{"formula": "C interstitial near the nitrided SiO2/4H-SiC interface on the polar faces", "case": "0.6 Å into the amorphous SiO2 from interface 2, the C face, (000-1), of 4H-SiC against nitrided SiO2, bonded to 1 C + 3 Si at charge +2, bonded to 1 C + 2 Si at charge -4", "xc": "TASK", "remark": "one site in one model; includes a wider rearrangement of the stack; its depth differs with its charge; the same calculation in HSE06 missed its lab check", "defect effective U parameter centered on charge state +1 [eV]": -0.45}